Simulation summary

Calculations on an O atom (bonded to 1 Ga and 3 Zn; 2.68 Å from the defect) at interstitial H (charge -1; as H on metal; nearest metals Zn at 1.6 Å, Ga at 2.0 Å, Zn at 2.2 Å, Zn at 2.8 Å and Ga at 2.9 Å) in amorphous InGaZnO4 quenched at 3 K/ps with r²SCAN (remark: not checked against measurements; a learned potential made the glass; usually not the lowest form at this charge; without the cell's charged background, about 0.2 eV higher per unit of positive charge; with the core hole its sign may differ) yield an initial-state ΔBE(O 1s) vs. the O mean in the defect-free film of 0.57 eV and an O 1s binding energy shift without final-state effects, relative to the same atom in the absence of the defect of -0.14 eV.